Calculated properties

MACE-MPA-0 (machine-learned potential) run on TiNi5Cu2 [I4/mmm, no. 139], (001) in-plane biaxial strain of -0.8% finished: strain-induced change in total energy = 0.869 meV per atom, avg. in-plane stress (+ = tension) = -1.534 GPa
PBE0-1/3 run on PbZrO3 [R-3, no. 148] finished: calculated direct band gap = 6.053 eV
HSE06@PBE run on trigonal Se [P3121, no. 152] finished: calculated energy band gap = 1.52 eV; vs expt.: band gap = 1.8 eV (grey (trigonal))
PET-OMat-S (machine-learned potential) run on HgAlBSnO6 [R3, no. 146] finished: volume = 12.4 Å3/atom